Formula, Symmetry, Method, Result
NaAlSn2O6, R3, HSE, formation energy -2.01 eV per atom
Ge4SSe4Sn, "R3m, No. 160", GGA-PBEsol, volume 22.3 Å³ per atom